Computed values

formula & case & method & remark & thermodynamic threshold energy at 0 K [eV] \\
\hline
gas-phase dissociative ionization e⁻ + Co(MeCp)(CO)2 → Co(MeCp)(CO) + CO⁺ + 2 e⁻ & - & ωB97M-V//ωB97X-D3(BJ) & not checked against measurements; the double hybrid and the other functionals disagree & 15.37 \\
gas-phase dissociative ionization e⁻ + SrMe2 → SrMe + CH3⁺ + 2 e⁻ & - & ωB97M-V//ωB97X-D3(BJ) & not checked against measurements & 11.84 \\
N-loss channel forming CI⁻ in DEA to gaseous ICN & parent molecule: cyanogen iodide & ωB97M-V//ωB97X-D3(BJ) & not checked against measurements & 6.64 \\
gas-phase EI fragmentation pathway SiF$_{2}$(SH) + e⁻ → SiF(SH) + F⁺ + 2e⁻ & - & CCSD(T)//ωB97X-D3(BJ) & not checked against measurements & 21.94 \\
fragmentation of an isolated LaCl$_{3}$(C$_{2}$H$_{4}$) molecule into LaCl$_{3}$⁻ and C$_{2}$H$_{4}$ upon electron attachment & - & CCSD(T)//ωB97X-D3(BJ) & not checked against measurements & -0.82 \\
the gas-phase ion-pair formation e⁻ + AlMe(OSiH3) → AlMe⁺ + SiH3O⁻ + e⁻ & - & CCSD(T)//ωB97X-D3(BJ) & not checked against measurements & 8.88 \\
the gas-phase dissociative ionization e⁻ + MoCl5(SMe) → MoCl5 + SMe⁺ + 2 e⁻ & - & B2GP-PLYP-D3(BJ)//ωB97X-D3(BJ) & not checked against measurements & 9.97 \\
W(CO)$_{4}$⁺ + C$_{2}$H$_{4}$ + 2e⁻ channel in electron ionization of gas-phase W(C$_{2}$H$_{4}$)(CO)$_{4}$ & - & ωB97M-V//ωB97X-D3(BJ) & not checked against measurements; far from the other functionals & 9.61 \\